Relaxed structures from a DFT study of these cases:
- C on O's site with added H near the interface of amorphous HfO2 on amorphous InGaZn4O7
- C on O's site near the interface of amorphous HfO2 on amorphous InGaZn4O7

They can include metastable forms and reference structures, such as a clean host or a free molecule. Learned potentials proposed many of the starting structures, and made any amorphous part.

A periodic cell (CGa11HHf40In11O156Zn44, charge -1), relaxed in r2SCAN:
264
Lattice="11 0 0 0 11 0 0 0 26.5684" pbc="T T T"
O 4.365 8.557 0.098
O 2.925 6.402 0.631
O 10.928 7.072 0.587
In 1.433 2.498 0.81
O 6.719 8.89 0.937
O 9.656 9.432 0.933
Zn 0.053 10.775 1.011
Zn 7.306 7.046 1.123
O 1.831 9.945 1.196
O 6.116 5.518 1.32
O 1.255 4.453 1.418
Zn 2.795 8.318 1.385
Zn 5.801 1.746 1.468
O 5.119 10.914 1.514
In 7.91 10.448 1.616
O 10.774 1.544 1.941
Zn 4.365 5.966 1.999
Zn 3.249 10.966 2.145
Zn 10.128 7.861 2.217
O 7.681 1.39 2.285
O 2.579 1.777 2.4
O 5.309 3.249 2.548
Zn 5.431 9.073 2.511
O 8.831 4.051 2.605
Ga 9.204 2.277 2.75
Zn 6.863 4.333 2.699
O 8.397 7.108 2.817
O 4.089 7.768 2.834
Zn 1.438 5.137 3.158
Zn 0.881 1.724 3.638
O 3.39 5.376 3.622
O 6.949 9.855 3.563
In 3.641 3.146 3.703
O 0.072 6.405 3.704
O 10.177 9.05 3.955
O 3.902 10.525 4.006
In 9.098 5.508 4.121
O 1.596 3.449 4.276
Zn 8.111 8.506 4.301
Zn 5.695 0.154 4.391
O 9.82 1.762 4.437
O 7.109 4.853 4.619
Ga 3.526 7.032 4.642
O 2.117 8.385 4.618
Ga 0.373 7.882 4.813
Zn 10.137 10.851 4.798
O 1.158 0.24 4.955
O 4.964 2.066 4.995
Ga 2.7 10.097 5.31
Zn 6.308 3.357 5.469
O 5.124 7.393 5.51
Zn 1.193 4.617 5.832
O 8.323 7.151 5.778
O 10.108 4.571 5.862
Zn 6.494 6.13 6.043
O 8.657 10.282 5.984
O 2.445 6.125 6.205
Zn 9.588 2.644 6.302
O 5.89 10.81 6.376
Ga 1.237 1.49 6.538
O 10.948 7.681 6.592
Zn 4.622 1.35 6.745
O 7.549 2.368 6.729
Zn 5.31 8.904 6.708
Ga 7.57 0.469 6.91
O 2.854 0.607 6.863
O 5.371 4.58 6.899
Zn 9.23 8.766 6.946
O 3.315 9.185 6.921
O 1.686 3.214 7.052
H 10.162 0.225 7.17
In 9.571 6.076 7.273
C 10.541 1.224 7.381
Zn 3.683 5.295 7.537
Zn 1.983 7.673 7.528
O 7.734 5.374 8.024
O 6.309 8.276 8.3
In 6.554 3.625 8.422
Ga 2.691 10.416 8.385
O 5.085 2.054 8.49
O 7.569 0.235 8.724
Zn 0.937 3.967 8.71
O 1.319 9.212 8.658
O 10.854 5.573 8.803
O 3.455 6.938 8.843
O 9.138 8.286 8.789
O 2.84 4.293 9.12
Ga 0.176 1.183 9.201
Zn 3.273 2.439 9.292
Zn 4.624 8.339 9.447
O 2.063 0.881 9.496
In 6.883 6.513 9.547
Zn 5.708 0.583 9.571
O 4.186 10.251 9.594
In 7.577 9.401 9.865
O 0.022 2.827 9.957
In 10.749 9.048 9.99
O 5.497 4.977 10.11
O 10.135 0.072 10.287
Zn 8.311 1.321 10.432
O 7.419 3.095 10.403
Ga 10.383 5.988 10.515
In 3.459 5.644 10.562
O 6.135 8.052 10.836
O 8.512 6.158 10.892
O 0.468 7.377 11.001
O 6.852 0.105 11.101
O 4.083 2.138 11.095
Zn 5.637 3.38 11.381
In 3.431 0.063 11.526
O 8.947 9.021 11.483
Zn 8.499 4.292 11.598
Zn 10.857 2.728 11.831
O 10.508 4.686 11.824
O 3.69 7.263 11.867
O 1.667 10.054 11.973
Zn 1.967 8.16 12.061
O 2.441 4.726 12.234
Zn 9.663 10.715 12.201
O 9.167 1.668 12.299
Zn 2.79 2.743 12.469
Zn 8.365 7.477 12.505
Ga 5.21 8.049 12.55
O 4.808 9.845 12.632
Zn 6.482 10.848 12.97
O 1.071 1.932 13.068
Zn 0.709 5.497 13.139
O 5.202 4.031 13.203
O 6.581 7.087 13.377
O 3.774 1.017 13.502
O 8.244 4.153 13.542
O 1.445 7.238 13.71
Zn 1.141 10.962 13.729
O 6.619 1.659 13.837
Zn 3.566 5.039 13.826
Ga 8.346 2.324 13.864
Zn 6.557 5.157 13.914
O 9.543 6.757 13.903
O 10.281 10.044 13.891
Zn 10.781 8.181 14.309
O 7.219 9.619 14.304
O 2.996 3.217 14.505
Zn 4.138 10.311 14.598
Hf 4.872 2.251 14.729
O 10.994 4.359 14.688
O 4.56 8.226 14.704
O 2.245 9.811 14.934
Hf 1.153 2.745 15.061
O 9.374 1.582 15.2
Hf 9.303 5.318 15.326
Hf 2.609 7.776 15.375
Hf 8.804 10.361 15.383
O 3.094 5.812 15.522
Hf 6.556 7.886 15.511
O 7.276 5.931 15.593
O 1.003 0.913 15.688
O 4.825 0.701 16.049
O 5.116 3.807 16.076
O 0.674 7.95 16.13
O 8.506 8.382 16.13
O 8.225 3.804 16.234
O 7.597 0.474 16.573
O 10.299 10.013 16.639
O 1.862 3.351 16.882
Hf 1.355 10.291 16.9
O 5.397 6.554 17.03
O 5.91 9.101 17.017
O 9.828 6.041 17.128
Hf 8.777 2.107 17.225
Hf 3.41 4.67 17.204
O 2.929 8.752 17.187
Hf 6.619 4.726 17.371
Hf 10.139 8.038 17.465
Hf 5.889 0.063 17.694
O 1.991 0.689 18.144
O 10.274 3.517 18.07
Hf 4.499 7.916 18.187
O 10.164 1.026 18.319
O 7.258 2.839 18.322
O 3.015 6.24 18.425
Hf 0.925 2.288 18.545
O 4.918 4.262 18.544
O 0.393 9.356 18.65
O 7.7 5.814 18.752
O 8.793 8.638 18.936
O 7.489 0.237 19.047
O 4.731 9.873 18.969
O 5.108 1.476 19.229
Hf 9.584 5.111 19.195
O 2.33 3.787 19.271
O 0.283 6.795 19.333
Hf 9.363 10.589 19.589
O 5.629 7.407 19.849
Hf 4.2 3.2 20.114
Hf 1.828 5.637 20.155
Hf 7.21 1.966 20.326
Hf 7.668 7.662 20.301
O 8.657 3.611 20.376
Hf 1.064 8.745 20.41
O 0.627 1.956 20.529
O 2.399 10.272 20.64
Hf 4.359 10.939 20.579
O 10.94 4.638 20.753
O 2.703 7.525 20.756
O 8.981 1.101 20.858
O 8.969 6.367 20.961
O 5.908 3.391 21.127
O 10.869 10.302 21.07
O 3.345 1.637 21.208
O 3.569 4.946 21.258
O 8.35 9.484 21.3
O 6.165 0.492 21.444
Hf 10.012 2.718 21.575
Hf 4.695 7.322 21.696
Hf 1.581 0.702 21.888
O 4.731 9.4 21.887
O 10.957 7.914 22.069
O 6.722 7.935 22.17
O 1.39 5.84 22.357
Hf 10.189 5.866 22.513
O 7.851 2.503 22.68
O 5.759 5.842 22.66
Hf 6.618 9.992 22.705
O 1.676 3.093 22.881
Hf 9.927 9.822 22.897
O 10.808 1.092 22.959
Hf 6.53 4.019 23.004
O 1.518 9.671 23.077
O 10.286 3.901 23.216
Hf 2.887 4.524 23.16
O 3.606 7.318 23.404
O 8.273 5.435 23.475
Hf 1.568 7.641 23.455
O 4.606 3.41 23.623
O 8.297 10.84 23.564
O 2.355 0.892 23.826
O 8.865 8.198 23.789
Hf 7.108 7.037 24.11
O 5.725 0.552 24.227
Hf 0.498 2.398 24.495
O 10.959 6.679 24.502
O 6.094 8.856 24.504
Hf 7.737 1.44 24.668
O 2.45 5.624 24.816
O 10.714 9.686 24.844
Hf 4.052 1.808 24.852
Zn 9.116 4.084 24.919
O 7.158 3.516 24.998
O 9.519 2.049 25.129
Hf 1.819 10.352 25.109
O 5.604 6.05 25.257
O 2.087 8.309 25.306
O 2.381 2.896 25.518
Hf 3.91 7.078 25.475
O 10.97 4.065 25.724
Hf 9.836 8.059 25.678
O 3.672 10.97 25.767
O 8.171 6.969 25.934
O 0.79 0.878 26.039
Hf 5.552 10.12 26.066
O 7.291 0.287 26.302
Zn 5.88 4.336 26.295
O 5.076 2.542 26.382
Hf 1.068 5.628 26.362

A periodic cell (CGa11HHf40In11O156Zn44, charge +3), relaxed in r2SCAN:
264
Lattice="11 0 0 0 11 0 0 0 26.5684" pbc="T T T"
O 4.346 8.563 0.184
O 10.926 7.098 0.551
In 1.53 2.49 0.802
O 2.832 6.45 0.789
O 6.736 8.941 0.947
O 9.704 9.506 0.873
Zn 0.18 10.751 1
Zn 7.306 7.08 1.075
Zn 5.884 1.791 1.449
O 1.162 4.421 1.421
O 6.217 5.476 1.384
Zn 2.827 8.376 1.461
In 7.963 10.508 1.565
O 5.153 10.966 1.583
O 1.808 9.939 1.712
Zn 4.475 5.989 1.94
O 10.9 1.542 1.971
Zn 10.193 8.012 2.136
Zn 3.325 0.039 2.208
O 7.817 1.452 2.287
O 2.605 1.888 2.528
Zn 5.507 9.116 2.527
Ga 9.348 2.353 2.648
O 8.976 4.132 2.554
Zn 7.027 4.276 2.71
Zn 1.667 5.681 2.69
O 8.453 7.253 2.731
O 5.491 3.181 2.768
O 4.263 7.7 2.914
O 0.221 6.627 3.549
O 3.384 5.287 3.564
O 7.087 9.937 3.587
Zn 0.966 1.688 3.652
In 3.732 3.145 3.799
In 9.207 5.731 3.948
O 10.222 9.2 3.974
O 4.038 10.477 4.044
Zn 8.188 8.572 4.32
Zn 5.82 0.184 4.393
O 9.964 1.934 4.447
Ga 3.686 6.934 4.614
O 2.252 8.274 4.63
Zn 10.126 10.982 4.741
O 7.476 4.591 4.786
Ga 0.436 8.028 4.754
O 1.299 0.172 5.091
O 4.983 1.928 5.072
O 1.903 3.018 5.087
Ga 2.776 9.955 5.192
Zn 6.243 3.288 5.42
Zn 1.131 4.785 5.639
O 8.388 7.146 5.603
Zn 9.064 3.322 5.66
O 10.227 4.971 5.663
O 5.154 7.278 5.696
O 2.553 5.988 6.1
Zn 6.674 6.051 6.103
Ga 1.617 1.597 6.291
O 9.19 10.59 6.368
O 6.102 10.72 6.39
O 0.254 7.894 6.612
O 7.665 2.365 6.721
O 5.423 4.479 6.841
Zn 5.447 8.862 6.774
Zn 4.869 1.224 6.854
Ga 7.717 0.473 7.014
O 3.193 9.382 6.973
C 10.918 1.977 7.229
O 3.006 1.098 7.329
O 10.599 3.165 7.333
In 9.554 6.535 7.277
Zn 2.18 7.592 7.287
Zn 10.313 9.484 7.449
H 10.156 1.222 7.5
Zn 3.811 5.288 7.477
O 7.717 5.524 7.92
In 6.69 3.643 8.391
O 6.323 8.285 8.396
Ga 2.75 10.58 8.435
O 5.302 2.036 8.55
O 0.843 10.242 8.593
O 10.75 5.617 8.714
O 3.421 6.945 8.71
O 7.665 0.268 8.816
O 9.403 8.369 8.794
O 2.673 4.189 8.856
Zn 0.752 4.029 8.994
Zn 3.496 2.495 9.307
In 6.826 6.495 9.578
Zn 4.613 8.301 9.647
O 4.205 10.215 9.594
Zn 5.75 0.61 9.77
Ga 0.527 0.824 9.767
O 2.33 0.949 9.887
O 10.966 2.539 9.877
In 7.66 9.377 9.865
O 5.392 4.971 9.98
O 7.471 3.192 10.383
In 3.345 5.614 10.425
Ga 10.327 6.067 10.432
In 10.806 9.08 10.382
O 10.043 0.06 10.465
Zn 8.32 1.391 10.478
O 0.645 7.276 10.843
O 8.502 6.177 10.863
O 6.251 8.051 10.911
O 4.26 2.184 11.107
O 6.954 0.062 11.187
Zn 5.695 3.483 11.395
O 3.771 7.391 11.536
O 8.971 8.954 11.545
In 3.419 0.039 11.577
Zn 8.528 4.332 11.633
O 10.562 4.642 11.624
Zn 10.777 2.693 11.844
O 1.54 9.946 11.775
O 2.467 4.724 12.114
Zn 2.049 8.098 12.073
O 9.105 1.706 12.367
Zn 2.833 2.717 12.411
Zn 9.357 10.727 12.359
Zn 8.305 7.438 12.549
Ga 5.21 8.034 12.595
O 4.806 9.838 12.609
O 1.089 1.874 12.952
Zn 6.444 10.868 13.047
Zn 0.639 5.467 13.077
O 5.185 4.067 13.197
O 6.574 7.047 13.402
O 3.741 0.988 13.474
O 8.229 4.169 13.53
O 1.468 7.166 13.637
Zn 1.057 10.93 13.695
Zn 3.525 5.013 13.798
O 9.601 6.685 13.827
O 6.588 1.683 13.876
O 10.247 10.004 13.904
Ga 8.311 2.356 13.964
Zn 6.527 5.132 13.98
Zn 10.779 8.137 14.308
O 7.238 9.605 14.307
O 2.958 3.2 14.416
O 10.955 4.286 14.575
O 4.549 8.168 14.595
Zn 4.096 10.29 14.605
Hf 4.83 2.253 14.736
O 2.206 9.734 14.795
Hf 1.134 2.699 15.014
O 9.392 1.554 15.224
Hf 9.298 5.284 15.306
Hf 2.605 7.731 15.342
O 3.058 5.768 15.498
Hf 6.569 7.869 15.528
Hf 8.815 10.31 15.45
O 1.024 0.851 15.597
O 7.292 5.919 15.61
O 4.772 0.679 16.022
O 5.069 3.795 16.068
O 0.675 7.877 16.079
O 8.521 8.336 16.134
O 8.191 3.752 16.166
O 7.582 0.456 16.581
O 10.331 9.96 16.693
O 1.823 3.324 16.821
Hf 1.383 10.26 16.866
O 5.381 6.575 16.995
O 5.894 9.109 16.994
O 9.813 5.989 17.09
O 2.979 8.778 17.077
Hf 8.754 2.1 17.232
Hf 3.355 4.674 17.214
Hf 6.601 4.726 17.364
Hf 10.212 7.96 17.509
Hf 5.853 0.068 17.675
O 1.951 0.691 18.093
O 10.238 3.498 18.064
Hf 4.487 7.921 18.171
O 10.139 1.006 18.322
O 7.245 2.876 18.318
O 2.979 6.284 18.414
Hf 0.896 2.288 18.52
O 4.893 4.301 18.524
O 0.586 9.211 18.602
O 7.684 5.838 18.727
O 8.843 8.635 18.949
O 7.44 0.264 19.049
O 4.712 9.884 18.962
O 5.098 1.503 19.219
O 2.302 3.828 19.208
Hf 9.565 5.111 19.178
O 0.18 6.675 19.231
Hf 9.287 10.611 19.586
O 5.592 7.401 19.85
Hf 4.177 3.244 20.098
Hf 1.775 5.655 20.143
Hf 7.175 1.994 20.323
Hf 7.645 7.657 20.272
O 8.623 3.618 20.392
Hf 1.103 8.848 20.449
O 0.596 1.998 20.512
O 2.395 10.364 20.614
Hf 4.361 10.983 20.565
O 10.904 4.651 20.781
O 2.647 7.526 20.801
O 8.934 1.111 20.88
O 8.921 6.364 20.963
O 10.822 10.338 21.025
O 5.88 3.424 21.126
O 3.332 1.698 21.168
O 3.51 4.932 21.268
O 8.291 9.499 21.292
O 6.139 0.521 21.472
Hf 9.977 2.734 21.569
Hf 4.667 7.335 21.706
Hf 1.583 0.794 21.863
O 4.706 9.41 21.869
O 10.929 7.918 22.051
O 6.693 7.925 22.167
O 1.355 5.835 22.392
Hf 10.15 5.873 22.498
O 7.815 2.511 22.713
O 5.696 5.859 22.733
Hf 6.587 9.978 22.684
Hf 9.88 9.839 22.845
O 1.624 3.071 22.885
O 10.814 1.081 22.988
Hf 6.481 4.029 23.002
O 1.534 9.673 22.967
O 10.237 3.896 23.231
Hf 2.838 4.512 23.172
O 3.58 7.332 23.433
Hf 1.541 7.657 23.424
O 8.224 5.439 23.487
O 8.253 10.828 23.577
O 2.495 0.882 23.744
O 4.563 3.419 23.651
O 8.836 8.201 23.766
Hf 7.068 7.05 24.113
O 5.67 0.593 24.296
Hf 0.404 2.436 24.507
O 10.955 6.687 24.504
O 6.046 8.882 24.522
Hf 7.709 1.453 24.639
O 10.737 9.681 24.757
Hf 4.05 1.82 24.887
Zn 9.024 4.111 24.91
O 2.456 5.624 24.886
Hf 1.817 10.392 24.939
O 7.087 3.51 25.012
O 9.476 2.041 25.175
O 2.095 8.386 25.285
O 5.564 6.113 25.352
O 2.304 2.92 25.484
Hf 3.851 7.117 25.5
Hf 9.831 8.082 25.624
O 10.859 4.094 25.723
O 8.168 6.993 25.916
O 3.605 10.984 25.852
O 0.833 0.848 26.036
Hf 5.515 10.142 26.081
O 7.211 0.37 26.341
Zn 5.847 4.366 26.289
Hf 0.978 5.607 26.304
O 4.951 2.627 26.503

A periodic cell (CGa11HHf40In11O156Zn44, charge +1), relaxed in r2SCAN:
264
Lattice="11 0 0 0 11 0 0 0 26.5684" pbc="T T T"
O 4.346 8.556 0.193
O 10.928 7.064 0.53
O 2.876 6.407 0.743
In 1.445 2.446 0.851
O 6.727 8.915 0.943
O 9.694 9.45 0.858
Zn 0.167 10.695 1.038
Zn 7.288 7.051 1.075
O 6.173 5.466 1.319
Zn 5.854 1.761 1.458
O 1.161 4.4 1.464
Zn 2.85 8.302 1.521
O 5.142 10.94 1.544
O 1.841 9.898 1.63
In 7.961 10.463 1.579
O 10.838 1.487 2.007
Zn 4.422 5.877 1.98
Zn 10.144 7.909 2.13
Zn 3.318 0.016 2.202
O 7.763 1.388 2.344
Zn 5.488 9.062 2.538
O 2.573 1.843 2.551
O 5.324 3.226 2.602
O 8.891 4.055 2.61
Zn 6.916 4.272 2.689
O 8.412 7.186 2.734
Ga 9.29 2.293 2.754
Zn 1.544 5.497 2.904
O 4.253 7.628 2.923
O 0.109 6.557 3.536
O 3.329 5.233 3.614
O 7.072 9.873 3.57
Zn 0.954 1.648 3.691
In 3.732 3.078 3.862
O 10.2 9.146 3.928
In 9.084 5.644 4.023
O 4.073 10.445 4.01
Zn 8.19 8.531 4.321
Zn 5.862 0.156 4.395
O 9.994 1.864 4.498
O 2.207 8.235 4.538
O 7.169 4.8 4.613
Ga 3.603 6.885 4.655
Ga 0.399 7.954 4.721
Zn 10.195 10.899 4.772
O 1.315 0.068 5.036
O 5.142 1.949 5.03
O 1.915 2.925 5.125
Ga 2.807 9.886 5.152
Zn 6.412 3.304 5.467
O 8.321 7.137 5.631
O 10.156 4.948 5.719
O 5.066 7.255 5.719
Zn 1.077 4.606 5.91
Zn 9.453 3.126 6.028
Zn 6.588 6.076 6.073
O 2.442 5.982 6.158
Ga 1.589 1.463 6.321
O 9.208 10.494 6.365
O 6.152 10.717 6.383
O 0.169 7.804 6.538
O 7.76 2.366 6.735
Zn 4.92 1.245 6.816
Zn 5.373 8.86 6.789
O 5.413 4.456 6.855
O 3.311 9.293 6.882
Ga 7.776 0.449 6.991
O 3.092 0.93 7.195
H 10.25 1.191 7.219
In 9.498 6.533 7.289
O 10.905 3.172 7.408
Zn 3.796 5.325 7.441
Zn 2.038 7.664 7.442
Zn 10.373 9.418 7.442
C 0.138 1.731 7.547
O 7.691 5.507 7.953
In 6.623 3.668 8.436
O 6.318 8.289 8.39
Ga 2.767 10.47 8.382
O 1.122 9.521 8.497
O 5.272 2.03 8.562
O 3.413 6.959 8.738
O 7.683 0.274 8.797
O 2.751 4.212 8.806
O 10.739 5.75 8.766
O 9.399 8.391 8.809
Zn 0.763 4.16 8.904
Zn 3.381 2.427 9.249
Ga 0.472 1.269 9.431
Zn 5.763 0.506 9.636
In 6.807 6.524 9.577
Zn 4.614 8.291 9.648
O 4.241 10.193 9.573
O 2.259 0.779 9.717
In 7.726 9.376 9.838
O 5.398 4.987 10.023
O 10.209 0.245 10.334
O 0.643 2.866 10.286
In 10.973 9.234 10.321
O 7.441 3.205 10.416
In 3.331 5.596 10.405
Zn 8.272 1.392 10.47
Ga 10.301 6.175 10.484
O 8.458 6.271 10.889
O 6.282 8.107 10.921
O 0.6 7.365 10.956
O 6.923 0.082 11.139
O 4.071 2.244 11.101
Zn 5.609 3.446 11.383
In 3.382 0.097 11.515
O 3.785 7.377 11.547
O 9.063 9.081 11.51
Zn 8.457 4.422 11.64
O 10.441 4.783 11.738
Zn 10.732 2.823 11.942
O 1.579 9.971 11.877
O 2.422 4.821 12.149
Zn 2.08 8.108 12.09
O 9.096 1.759 12.325
Zn 2.641 2.802 12.345
Zn 9.556 10.836 12.256
Zn 8.305 7.575 12.535
Ga 5.209 8.077 12.563
O 4.763 9.871 12.591
Zn 6.43 10.873 12.982
O 1.009 1.92 13.077
Zn 0.628 5.56 13.09
O 5.166 4.082 13.193
O 6.553 7.09 13.403
O 3.684 1.003 13.473
O 8.204 4.206 13.556
O 1.46 7.244 13.693
Zn 1.1 10.985 13.725
O 6.549 1.699 13.815
Zn 3.515 5.051 13.794
Ga 8.264 2.383 13.914
O 9.545 6.79 13.875
O 10.256 10.085 13.888
Zn 6.502 5.17 13.964
Zn 10.781 8.221 14.288
O 7.203 9.619 14.265
O 2.926 3.245 14.409
O 10.95 4.375 14.624
O 4.51 8.224 14.62
Zn 4.084 10.327 14.582
Hf 4.784 2.275 14.686
O 2.191 9.813 14.901
Hf 1.108 2.765 15.046
O 9.337 1.594 15.185
Hf 9.282 5.352 15.319
Hf 2.581 7.783 15.392
Hf 8.769 10.371 15.374
O 3.06 5.818 15.5
Hf 6.524 7.892 15.51
O 7.264 5.947 15.613
O 0.968 0.939 15.694
O 4.77 0.726 16.014
O 5.071 3.819 16.045
O 0.64 7.949 16.108
O 8.467 8.39 16.12
O 8.212 3.809 16.209
O 7.555 0.495 16.542
O 10.264 10.023 16.625
O 1.852 3.371 16.853
Hf 1.323 10.321 16.896
O 5.361 6.585 17.003
O 5.848 9.135 16.965
O 9.81 6.052 17.128
Hf 8.754 2.116 17.215
Hf 3.388 4.693 17.191
O 2.906 8.788 17.175
Hf 6.598 4.727 17.362
Hf 10.108 8.054 17.452
Hf 5.851 0.093 17.659
O 1.972 0.716 18.131
O 10.253 3.531 18.056
Hf 4.473 7.935 18.184
O 10.149 1.042 18.306
O 7.233 2.857 18.303
O 2.993 6.27 18.407
Hf 0.91 2.315 18.528
O 4.897 4.276 18.526
O 0.353 9.38 18.63
O 7.671 5.811 18.739
O 8.759 8.644 18.924
O 7.475 0.26 19.011
O 4.743 9.883 18.959
O 5.091 1.491 19.216
Hf 9.553 5.117 19.189
O 2.311 3.811 19.256
O 0.279 6.83 19.339
Hf 9.343 10.598 19.555
O 5.605 7.412 19.844
Hf 4.182 3.22 20.101
Hf 1.815 5.659 20.147
Hf 7.187 1.963 20.304
Hf 7.641 7.675 20.299
O 8.633 3.608 20.363
Hf 1.043 8.751 20.382
O 0.612 1.986 20.524
O 2.377 10.292 20.554
Hf 4.338 10.949 20.556
O 10.917 4.659 20.749
O 2.688 7.549 20.748
O 8.956 1.089 20.852
O 8.946 6.378 20.951
O 10.851 10.313 21.049
O 5.89 3.387 21.122
O 3.318 1.651 21.183
O 3.582 4.996 21.224
O 8.32 9.486 21.286
O 6.141 0.493 21.438
Hf 9.98 2.713 21.569
Hf 4.668 7.327 21.687
Hf 1.567 0.695 21.829
O 4.675 9.409 21.892
O 10.934 7.943 22.064
O 6.679 7.954 22.175
O 1.382 5.874 22.351
Hf 10.187 5.863 22.488
O 7.854 2.496 22.681
O 5.74 5.842 22.677
Hf 6.542 10.008 22.726
Hf 9.846 9.821 22.83
O 10.824 1.109 22.944
O 1.729 3.212 22.974
Hf 6.533 4.017 22.985
O 1.638 9.681 22.985
O 10.285 3.896 23.206
Hf 2.955 4.634 23.163
O 3.569 7.217 23.405
Hf 1.545 7.677 23.429
O 8.256 5.432 23.463
O 8.249 10.825 23.572
O 4.613 3.429 23.651
O 2.352 0.952 23.78
O 8.828 8.191 23.762
Hf 7.073 7.032 24.095
O 5.693 0.544 24.242
Hf 0.518 2.412 24.48
O 10.966 6.666 24.482
O 6.023 8.843 24.53
Hf 7.738 1.448 24.664
O 10.761 9.628 24.716
Hf 4.043 1.828 24.862
Zn 9.104 4.076 24.889
O 2.474 5.593 24.91
O 7.155 3.513 24.986
Hf 1.821 10.378 24.972
O 9.527 2.024 25.113
O 5.567 6.079 25.292
O 2.126 8.36 25.276
Hf 3.868 7.102 25.519
O 2.365 2.85 25.606
Hf 9.834 8.05 25.616
O 10.938 4.043 25.725
O 3.631 10.964 25.778
O 8.163 6.974 25.906
O 0.81 0.804 26.061
Hf 5.523 10.124 26.086
O 7.251 0.33 26.326
Zn 5.88 4.341 26.258
O 5.074 2.55 26.402
Hf 1.028 5.578 26.35
